First-principles data

In₂ClBr, two-dimensional (2D) nanosheet, biaxial in-plane strain ε = +2% / SevenNet-l3i5 (machine-learned potential) / E(ε) − E(0): 2.345 meV per atom / mean in-plane 2D stress (positive = tensile): 0.344 N/m
β-SiC, biaxially strained by -2% in the (001) plane / PET-MAD-S 1.6+D3(BJ) (machine-learned potential) / E(ε) − E(0): 10.55 meV per atom / average in-plane stress (tensile positive): -8.510 GPa
SnGeSb₂Te₅ (R3m), biaxially strained by -3.6% in the (0001) plane / r2SCAN+rVV10 / E(ε) − E(0): 20.03 meV per atom / average in-plane stress (tensile positive): -2.699 GPa
MgZn₃O₄ (P3m1), biaxially strained by -0.75% in the (101̄0) plane / MACE-MPA-0+D3(BJ) (machine-learned potential) / E(ε) − E(0): 0.744 meV per atom / average in-plane stress (tensile positive): -1.313 GPa
Ga2In2AsSb3 (Pm), -3% biaxial strain in the (100) plane / DFT-r2SCAN / E(ε) − E(0): 20.55 meV per atom / average in-plane stress (tensile positive): -3.732 GPa
Cu₂CdSnO₄ (C2/m), biaxially strained by +1% in the (001) plane / DFT-PBEsol / E(ε) − E(0): 1.767 meV per atom / average in-plane stress (tensile positive): 2.170 GPa
sanmartinite (ZnWO₄), ε_[010] = +2%, uniaxial / DFT-PBE / E(ε) − E(0): 1.392 meV per atom / uniaxial stress σ (positive in tension): 2.030 GPa
Zn₂SeTe (R3m), uniaxially strained by +2% along [0001], zero transverse strain / RPBE / E(ε) − E(0): 2.852 meV per atom / uniaxial stress σ (positive in tension): 1.492 GPa
Ba2LaCu3O7 (Pmmm), +2% biaxial strain in the (001) plane, other dimensions held / DFT-PBEsol (remark: doubtful) / E(ε) − E(0): 9.714 meV per atom / average in-plane stress (tensile positive): 6.023 GPa
α-quartz SiO₂, biaxially strained by +1% in the (0001) plane / LAK / E(ε) − E(0): 0.269 meV per atom / average in-plane stress (tensile positive): 0.995 GPa
CuInSe₂ (R3m), uniaxially strained by +2% along [112̄0], zero transverse strain / PET-OMat-S (machine-learned potential) / E(ε) − E(0): 2.656 meV per atom / uniaxial stress σ (positive in tension): 1.658 GPa
GeBi₂Sb₂Te₇ (P3m1), biaxially strained by +1% in the (0001) plane / rev-vdW-DF2 / E(ε) − E(0): 1.336 meV per atom / average in-plane stress (tensile positive): 0.657 GPa